When WGaB (Cmcm, no. 63) is calculated with r2SCAN meta-GGA, the heat of formation is -0.1 eV atom⁻¹.

When ScSiTe3 (R-3) is calculated with r2SCAN+rVV10, the heat of formation is -0.8 eV atom⁻¹.

When CuSn₃S₆ (P-3m1, no. 164) is calculated with r2SCAN meta-GGA, the heat of formation is -0.4 eV atom⁻¹.

We ran r2SCAN+rVV10 on Ni₂Te₃O₈ (C2/c, no. 15) and found that its heat of formation is -1.2 eV atom⁻¹.